DFT results

InGaZnO<sub>4</sub> (IGZO) (P2/m, No. 10), complex formed by Li replacing Zn and an In-site vacancy, cation-ordered model, 6-fold O-coordinated In site, mean neighbour distance 2.19 Å, spin moment 3 μB at charge +1 and 2 μB at charge 0 by HISS (remark: the same atoms are lower as another defect; the carrier changes its orbital on the way; from an extrapolated curve; such barriers missed their lab check, and real ones can be far lower) -> ΔE<sub>b</sub> for electron capture, q = +1 (classical, from potential energy curves along the configuration coordinate) 0.43 eV, classical hole trapping barrier from configuration-coordinate potential energy curves, defect charge 0 before capture 0.03 eV
CH<sub>2</sub>CHCHCCCH<sub>2</sub>* → CH<sub>2</sub>CCCHCHCH* + H* on Al/Ir-terminated IrAl(110) by harmonic transition-state theory on rev-vdW-DF2 (remark: this method missed its lab check on barriers) -> log10 of the rate constant of the forward reaction in s⁻¹ at 200 °C 6.6, log10 of the rate constant of the forward reaction in s⁻¹ at 300 °C 7.8, log10 of the rate constant of the forward reaction in s⁻¹ at 400 °C 8.6, lg(k<sub>rev</sub>/s⁻¹) at 300 °C, site-normalised, unit coverages 5.6, log10 of the probability of reaction per surface impingement from the gas at 300 °C 0.0
the gas-phase reaction RuCpMe(CO)2 → RuMe(CO)2 + Cp by CCSD(T)//PBE0-D3(BJ) (remark: not checked against measurements) -> bond strength as the dissociation enthalpy at T = 298 K 445.4 kJ mol⁻¹
RuAl(110), terrace coverage 6.0 Cl/nm², etch step *AlCl + *Cl → AlCl2(g) (the Al is an adatom, and takes Cl from the terrace), surface unit cell of 1.00 nm² by rev-vdW-DF2//r2SCAN+rVV10 (remark: not checked against measurements; its electronic state is in doubt; r2SCAN+rVV10's magnetism here may be an artefact; the open-shell product is less sure) -> reaction energy to the separated products 3.61 eV, product desorption energy 3.51 eV
addition of H<sub>2</sub>O to [SbF<sub>2</sub>(OH)<sub>2</sub>]⁻ with loss of H⁺ to form [SbF<sub>2</sub>(OH)<sub>3</sub>]²⁻ in aqueous media by PBE0-D3(BJ)/SMD//B3LYP-D4 with 12 explicit outer waters (remark: the same calculation in ωB97M-V/SMD missed its lab check; the method's mean absolute error on like measurements is 2.2 log units; a species often fell apart among outer waters) -> pKa (25 °C) 11.4
gaseous IrCl(CO)3⁻, doublet, anion of: tricarbonylchloroiridium by ωB97X-D3(BJ) -> Ir partial atomic charge (Hirshfeld) -0.11 e, Cl partial atomic charge (Hirshfeld) -0.39 e, algebraically smallest Hirshfeld charge of an individual carbon monoxide ligand -0.17 e, most positive Hirshfeld charge on a single CO ligand -0.16 e, Hirshfeld spin on Ir 0.20, Hirshfeld spin on Cl 0.05
gaseous Ga(OEt), name: ethoxogallium by r2SCAN-D4//ωB97X-D3(BJ) (remark: not checked against measurements) -> ionisation energy (vertical) 8.96 eV, adiabatic IP 8.79 eV
MoH2(cyclo[C(CH2CH2)CHCHCHCH])(EtCp) adsorbed on Mo(110) by RPBE//rev-vdW-DF2 (remark: the same calculation in rev-vdW-DF2 missed its lab check) -> E<sub>f</sub> [reference phases: Mo(s), CH<sub>4</sub>(g), H<sub>2</sub>(g)] 14.39 eV
baddeleyite (zirconia), Mg replacing Zr, direction-averaged, q = -2, n<sub>def</sub> = 1e20 cm⁻³, carrier-phonon scattering not included by r2SCAN + T-matrix and Boltzmann transport (remark: this method missed its lab check on dopants that give free carriers; the defect's scattering is probably a little low; the host's anharmonic force constants fit less well than usual) -> lattice thermal conductivity reduction at 300 K 14 %, extra thermal resistivity at T = 300 K 15 m K/kW
amorphous SiO2, reaction Si-O + HCl → Si-Cl + H-O of one molecule with one Si-O bond, at one 1.62 Å bond picked for a low transition state, with the attacked Si bonded to 4 O, and the leaving O to 2 Si at an angle of 128° to the bond by r2SCAN+rVV10 (remark: this method missed its lab check on reaction energies; a learned potential made the glass) -> ΔG of reaction at 25 °C, 1 bar per gas 1.15 eV, ΔG of reaction at 400 °C, 1 bar per gas 1.72 eV, ΔG of reaction at 900 °C, 1 bar per gas 2.46 eV
SrPd<sub>5</sub> (P6/mmm, No. 191), r2SCAN-optimized geometry by r2SCAN -> ballistic conductance per unit area across the (0001) plane 0.836 ×10¹⁵ S/m², ballistic conductance per unit area across the (10-10) plane 0.581 ×10¹⁵ S/m², ballistic conductance per unit area across the (11-20) plane 0.590 ×10¹⁵ S/m², ballistic conductance per unit area across the (10-11) plane 0.807 ×10¹⁵ S/m²
asymmetric 33° (-7 7 -2)/(-5 5 -6) GB in θ-phase CuAl<sub>2</sub> by r2SCAN (remark: may depend on the cell's size) -> excess volume per area, ΔV/A 0.15 Å, shortest Al–Al interatomic distance 2.60 Å, minimum Al-Cu internuclear distance 2.37 Å, shortest Cu–Cu interatomic distance 2.38 Å
N<sub>2</sub>H<sub>4</sub>* + F* -> NH<sub>2</sub>NH* + HF* on Ru (0001) by RPBE//rev-vdW-DF2 (remark: not checked against measurements) -> surface reaction energy ΔE, each adsorbate in its own cell -0.04 eV
amorphous Al2O3 with 7.2 OH per nm², tetrakis(dimethylamido)hafnium adsorbed on a full inhibitor layer of aniline (bound by aniline + OH* → C6H6N* + H2O; 4.5 per nm²), 1.11 nm² cell, gas at 10 Pa by transition-state theory on optB88-vdW//r2SCAN+rVV10 (remark: not checked against measurements; one patch of a glass that a learned potential made; the slab has a lower form; with estimated vibrations) -> log10 of the fractional coverage of physisorbed or chemisorbed intact molecules in equilibrium with the gas at 250 °C, not counting reactions -7.0
the aqueous reaction SiF4 + H3PO4 → HF + SiF3(OP(O)(OH)2), undissociated molecules at 1 mol/L in pure water, no explicit solvent by ωB97M-V/C-PCM//B3LYP-D4 (remark: checked against only a few measurements) -> change in Gibbs energy on reaction at 25 °C 34.5 kJ mol⁻¹
BP (boron phosphide) (F-43m, No. 216), 1/6[11-2](111) slip, slip between the closely spaced atomic planes (glide set) by r2SCAN (remark: not checked against measurements) -> unstable stacking energy, atoms relaxed only perpendicular to the fault plane 2890 mJ/m², u<sub>max</sub>/u<sub>slip</sub> on the γ-line, with relaxation only perpendicular to the slip plane 0.5, maximum restoring stress, relaxation along the plane normal only 53.15 GPa, generalized stacking fault energy (GSFE) at the end of the slip path, relaxed only normal to the fault plane 75.3 mJ/m²